Computed values

- Ce(OH)2(H2O)5⁺ (aq), distorted capped trigonal prismatic, doublet: ωB97M-V/SMD//B3LYP-D4 with no outer waters lowest Ce–OH Wiberg bond index 0.78, max. WBI(Ce–OH) 0.80, min. Ce–O(aqua) Wiberg bond order (WBO) 0.22, largest Wiberg index between cerium and any aqua ligand 0.28